DFT results

Task: estimate the r²SCAN+rVV10 result for MoO2Br2 adsorbed on clean (110) surface of molybdenum (1.12 nm² cell) (remark: the adsorbed molecule has a nearly broken bond).
Answer: change in the cell's dipole moment on adsorption (positive if its positive end points outward) 0.16 e Å, change in work function on adsorption -0.31 eV, zero-point correction to the adsorption energy -0.02 eV and harmonic entropy of adsorption (250 °C, 1 bar) -199 J/(mol K)

Q: What does r²SCAN+rVV10 give for (cyclopentadienyl)tris(dimethylamido)hafnium adsorbed on amorphous Si3N4 with 4.3 NH2 and 4.3 NH per nm² (1.16 nm² cell) (remark: a lower, reacted state exists; one patch of a glass that a learned potential made; the slab has a lower form)?
A: The change in the cell's dipole moment on adsorption (positive if its positive end points outward) is 0.01 e Å and the zero-point correction to the adsorption energy is 0.05 eV.

Q: What does r²SCAN+rVV10 give for dichlorobis(cyclopentadienyl)hafnium adsorbed on amorphous TiO2 with 4.1 OH per nm² (1.46 nm² cell) (remark: one patch of a glass that a learned potential made)?
A: The change in the cell's dipole moment on adsorption (positive if its positive end points outward) is 0.50 e Å, the zero-point correction to the adsorption energy is 0.07 eV and the harmonic entropy of adsorption (250 °C, 1 bar) is -212 J/(mol K).

Task: estimate the r²SCAN+rVV10 result for WCl5 adsorbed on Cu2O(100) with 5.6 bridging OH per nm² (a model of copper's native oxide) (1.43 nm² cell) (remark: a lower, reacted state exists; an electron probably moves on adsorption; includes a rearrangement of the surface).
Answer: change in the cell's dipole moment on adsorption (positive if its positive end points outward) -0.93 e Å, zero-point correction to the adsorption energy 0.01 eV and harmonic entropy of adsorption (250 °C, 1 bar) -187 J/(mol K)

Task: estimate the r²SCAN+rVV10 result for MoO2Cl2 adsorbed on Ru(0001)-(1×1)-H with H in fcc sites (1.01 nm² cell).
Answer: change in the cell's dipole moment on adsorption (positive if its positive end points outward) -0.09 e Å, change in work function on adsorption 0.17 eV, zero-point correction to the adsorption energy 0.01 eV and harmonic entropy of adsorption (250 °C, 1 bar) -156 J/(mol K)

Task: estimate the r²SCAN+rVV10 result for 2,2,6,6-tetramethyl-3,5-heptanedione (enol) adsorbed on a-SiO2 slab with 4.1 surface OH per nm² (1.45 nm² cell) (remark: one patch of a glass that a learned potential made; the slab has a lower form).
Answer: change in the cell's dipole moment on adsorption (positive if its positive end points outward) 0.16 e Å, zero-point correction to the adsorption energy 0.06 eV and harmonic entropy of adsorption (250 °C, 1 bar) -201 J/(mol K)

Task: estimate the r²SCAN+rVV10 result for butanal adsorbed on hydroxylated (-111) surface of monoclinic ZrO2, with 4.5 bridging OH groups per nm² (1.33 nm² cell) (remark: includes a rearrangement of the surface).
Answer: change in the cell's dipole moment on adsorption (positive if its positive end points outward) 0.33 e Å, zero-point correction to the adsorption energy 0.07 eV and harmonic entropy of adsorption (250 °C, 1 bar) -187 J/(mol K)

Q: What does r²SCAN+rVV10 give for aniline adsorbed on GaN(0001) with a mixed 3:1 OH:H2O termination, one group on every top Ga atom (1.05 nm² cell) (remark: the polar slab has an unscreened field; the slab has a lower form)?
A: The change in the cell's dipole moment on adsorption (positive if its positive end points outward) is 0.20 e Å, the zero-point correction to the adsorption energy is 0.05 eV and the harmonic entropy of adsorption (250 °C, 1 bar) is -178 J/(mol K).

Q: What does r²SCAN+rVV10 give for butanethiol adsorbed on clean TiC(100) (1.21 nm² cell)?
A: The change in the cell's dipole moment on adsorption (positive if its positive end points outward) is 0.40 e Å, the change in work function on adsorption is -0.60 eV, the zero-point correction to the adsorption energy is 0.02 eV and the harmonic entropy of adsorption (250 °C, 1 bar) is -179 J/(mol K).

Q: What does r²SCAN+rVV10 give for (cyclopentadienyl)trimethoxohafnium adsorbed on amorphous WO3 with 4.1 OH/nm² (model of the native oxide on W) (1.46 nm² cell) (remark: a structure isn't fully relaxed; one patch of a glass that a learned potential made; the adsorbed molecule has a nearly broken bond)?
A: The change in the cell's dipole moment on adsorption (positive if its positive end points outward) is 0.93 e Å, the zero-point correction to the adsorption energy is 0.12 eV and the harmonic entropy of adsorption (250 °C, 1 bar) is -286 J/(mol K).

Task: estimate the r²SCAN+rVV10 result for pyrrole adsorbed on clean TiN(100) (1.16 nm² cell).
Answer: change in the cell's dipole moment on adsorption (positive if its positive end points outward) 0.22 e Å, change in work function on adsorption -0.35 eV, zero-point correction to the adsorption energy 0.03 eV and harmonic entropy of adsorption (250 °C, 1 bar) -151 J/(mol K)

Task: estimate the r²SCAN+rVV10 result for H2O adsorbed on a full inhibitor layer of hexamethyldisilazane (bound by SiMe3(NHSiMe3) → Si2C6H18N* + ½ H2; 2.0 per nm²) on clean (110) surface of tungsten (1.48 nm² cell) (remark: includes a rearrangement of the surface; some of the layer's molecules broke further as it was packed).
Answer: change in the cell's dipole moment on adsorption (positive if its positive end points outward) -0.03 e Å, change in work function on adsorption 0.04 eV, zero-point correction to the adsorption energy 0.10 eV and harmonic entropy of adsorption (250 °C, 1 bar) -159 J/(mol K)